Simulation summary

Crystal, Space group, expt., Theory, Result
V4SiS8, F-43m, -, r2SCAN, bulk modulus B 66 GPa
Re6Mn23, Fmm2, -, r2SCAN, largest local moment 3.75 μB; saturation magnetization 0.00 T; spin polarization ratio at the Fermi energy (absolute value) 0.00 %
zirconium niobium oxide (ZrNbO₄), "P1̄, triclinic", -, r2SCAN, elastic shear modulus 96 GPa; Young's modulus E 252 GPa
Bi2O3, P32, "Bi2O3 (α, P21/c): formation enthalpy = -571 kJ/mol, or -1.184 eV/atom (298 K)", r2SCAN, enthalpy of formation -1.2 eV atom⁻¹
hexagonal Mn₅Ge₃, -, -, PBEsol, bulk modulus B 141 GPa
yttrium boride (YB), "Cmcm, orthorhombic", -, r2SCAN, mean atomic volume 18 Å^3/atom
tin tungsten oxide (SnWO₅), "P1̄, triclinic", -, r²SCAN+rVV10, density 7.49 g/cc
ScTiPt2, P-1, -, r2SCAN, enthalpy of formation -1.2 eV atom⁻¹
TiSbCO5, C2/m, -, r²SCAN+U+rVV10, enthalpy of formation -2.0 eV atom⁻¹
scandium gallium oxide (ScGaO₂), "P3̄, trigonal", -, r2SCAN, mean atomic volume 13 Å^3/atom
zirconium vanadium germanide (ZrVGe₂), "Cmmm, orthorhombic", -, r2SCAN, mean atomic volume 17 Å^3/atom
copper mercury tin oxide (Cu₂Hg₂SnO₅), "P1, triclinic", -, r²SCAN+rVV10, density 8.94 g/cc; formation energy ΔE_cp relative to the most competing phases 69 meV/atom; E_coh 3.67 eV atom⁻¹; N(E_F) 0.05 per eV per atom